LiTlNd2Mo4O16 (C2/c, no. 15), Nd-site Zr (Zr_Nd) / r2SCAN with HSE06 band edges (remark: further charges may be stable) / unpaired electrons outside 4f shells (charge +1) 0.00 / unpaired electrons outside 4f shells (charge 0) 1
vanadium monosulfide (Cmcm, no. 63), neutral vanadium vacancy (Vac_V), vanadium-rich environment / r2SCAN / formation energy 1.75 eV
C26H22Bi2Br6S4(01-1) (P-1, no. 2), outermost layer H, subsurface H and Br, from the bulk band edges / HSE06 / electron affinity 2.81 eV
GeAs2O4 (P2_1/c, no. 14), native As interstitial (As_i) / r2SCAN with HSE06 band edges (remark: further charges may be stable) / transition level above valence band (+3/+2) 0.60 eV / transition level below conduction band (+3/+2) 3.38 eV / transition level above valence band (+2/+1) 1.14 eV / transition level below conduction band (+2/+1) 2.84 eV / transition level above valence band (+1/0) 1.45 eV / transition level below conduction band (+1/0) 2.53 eV
monoclinic zirconia (P2_1/c, no. 14), O vacancy (V_O), site 4e, (x, y, z) = (0.43, 0.17, 0.66), μ limit with the lowest defect E_form / r2SCAN with HSE06 band edges (remark: further charges may be stable) / formation energy with Fermi level at valence band top (charge +2) -6.52 eV / formation energy with Fermi level at valence band top (charge +1) -2.97 eV / formation energy with Fermi level at valence band top (charge 0) 1.11 eV
hexagonal yttrium disilicide, dilute-limit Zn incorporation / r2SCAN (remark: it replaces Si; with a chemical potential of 0.0 eV for the replaced atom) / heat of solution from its element -0.82 eV
Sm2O2(CN2) (P-3m1, no. 164), native Sm interstitial (Sm_i) / DD-RSH-CAM (remark: further charges may be stable; 4f levels left out) / transition level above valence band (0/-1) 4.86 eV / transition level below conduction band (0/-1) 1.24 eV / transition level above valence band (-1/-3) 5.35 eV / transition level below conduction band (-1/-3) 0.75 eV
Ba2Sn(100) (Pnma, no. 62), outermost layer Ba, subsurface Ba / r2SCAN / outer atoms move out from slab middle (Ba) -0.60 Å
2H-MoTe2 (P63/mmc), Sb on Te's site, in the growth that favours it most / r2SCAN+rVV10 with HSE06 band edges (remark: further charges may be stable) / formation energy with Fermi level at valence band top (charge 0) 1.15 eV / formation energy with Fermi level at valence band top (charge -1) 1.23 eV
C8H12Cu2O8P2(011) (P2_1/c, no. 14), outermost layer a half-occupied layer of H, subsurface 3 H, from the bulk band edges / HSE06 / electron affinity 3.44 eV
catamarcaite Cu6GeWS8(10-11), outermost layer 4 S, subsurface Cu2S2, from the bulk band edges / r2SCAN / electron affinity 4.25 eV
CuBSeS (Cc, no. 9), S vacancy (V_S) / r2SCAN with HSE06 band edges / transition level above valence band (+2/0) 0.24 eV / transition level below conduction band (+2/0) 2.13 eV / transition level above valence band (0/-1) 1.21 eV / transition level below conduction band (0/-1) 1.16 eV / transition level above valence band (-1/-2) 1.86 eV / transition level below conduction band (-1/-2) 0.52 eV